The reaction H2S → SH* + H* (dissociative adsorption) on bare surface of amorphous InGaZnO<sub>4</sub> (A<sub>cell</sub> = 1.16 nm²) was studied in RPBE//r²SCAN+rVV10 (remark: not checked against measurements; one patch of a glass that a learned potential made), where its reactant E<sub>ad</sub> (negative for exothermic adsorption) equals -0.48 eV, its reaction energy relative to the separated reactants equals -1.43 eV and its reaction energy (from the separated reactants to the product, at the best site found) equals -1.58 eV.
Within RPBE on r²SCAN+rVV10 geometries, one Sn atom on a free-standing trigonal-prismatic (1H) MoS<sub>2</sub> monolayer lacking one S atom in the upper face and the S atom directly beneath it (remark: the same calculation in r2SCAN+rVV10 missed its lab check; the top is a crossing of two electronic states) is found to have a transition-state energy for penetration relative to the free atom of 1.98 eV and an energy at the top of the pass-through path measured from the adatom state on the pristine monolayer of 2.61 eV.
Within r²SCAN+rVV10, a shorted FeCAP made of (001)-oriented Pca21 Hf<sub>0.5</sub>Zr<sub>0.5</sub>O<sub>2</sub> and Mo(110) electrodes (8 cation planes thick, ordered alloy, bcc Mo strained to fit the film, abrupt single-domain model, polarization counted from cubic fluorite, with 1/2 O removed for each outermost cation at its top interface, polarized away from the top interface, planes counted from the interface that the polarization points away from) (remark: not checked against measurements) is found to have a DOS at the Fermi level in cation layer 1 of 0.14 per eV per cation, a DOS at the Fermi level in cation layer 2 of 0.0092 per eV per cation, a DOS at the Fermi level in cation layer 3 of 0.00054 per eV per cation, a DOS at the Fermi level in cation layer 4 of 4.2e-05 per eV per cation, a DOS at the Fermi level in cation layer 5 of 4.6e-05 per eV per cation and a DOS at the Fermi level in cation layer 6 of 0.00060 per eV per cation.
Within LAK on r²SCAN geometries, InAs:C (F-43m, N_C = 5.6×10²⁰ cm⁻³, 3.12% of As sites) (neutral dopant repeated periodically, cell clamped at the dopant-free r2SCAN+rVV10 lattice, SO coupling ignored) (remark: not checked against measurements) is found to have a depth of E<sub>F</sub> below the valence-band edge for rigid undoped-host bands with the same hole count of 0.176 eV and a rigid-band density of states at the Fermi level of the undoped host at the same hole concentration of 4.9e+21 per eV per cm³.